Computed values

magnesium tetraboride (Pnma), +3.6% biaxial strain in the (001) plane, other dimensions held by HSE → mean nearest-neighbor separation 1.882 Å, shortest bond length from Mg to its first coordination sphere 2.399 Å, longest Mg–neighbour distance in the first coordination sphere 2.503 Å
NbPd2 (Immm) by r²SCAN → DOS near EF (about ±0.2 eV) 0.592 states/eV per atom, average Fermi velocity 5.689 10⁵ m/s
SrFeAlSe4 (P4/nbm), at 2 GPa by HSE → largest on-site spin moment 3.835 μ_B
Ag3Sn (P6_3/mmc) by r²SCAN → density 9.729 g/cc, mean nearest-neighbor separation 2.949 Å, lattice parameter a 6.037 Å, c-axis length 4.784 Å, average Ag-site bond length (12 nearest neighbors) 2.986 Å; vs measured: a = 2.98 Å (hcp); Ag3Sn (Pmmn): density = 9.83 g/cm³ (aged filings)
ordered Sr2Zn0.5Cd0.5Si2OS6 (P-4) by MACE-MPA-0 (machine-learned potential) → formation enthalpy -1.49 eV/atom
C10H12Br2CuN4O2 (P-1) by Hartree-Fock → largest on-site spin moment 0.892 μ_B
HfSn2Se6 (R-3) by rev-vdW-DF2 → DOS near EF (about ±0.2 eV) 0.211 states/eV per atom
Ba2AgCd4Al3 (P-4m2) by rev-vdW-DF2 → DOS near EF (about ±0.2 eV) 0.509 states/eV per atom
WTeO6, free-standing 2D crystal by r²SCAN (remark: doubtful) → valence band maximum below the vacuum level 8.79 eV
HfOSe (P4/nmm), -2.25% biaxial strain in the (110) plane, other dimensions held by WC → calculated VBM–CBM gap 0.57 eV
cesium hydrogen sulfide (P2_1/m) by HSE06+BSE → Eb^exc of the direct-exciton ground state 1.288 eV, first bright exciton energy EX 2.919 eV, n at 589 nm including e–h interaction 1.896
Hg6S4SeTe (P3m1), -1% uniaxial strain along [11-20] by r²SCAN → ⟨ε⊥⟩ 0.382 %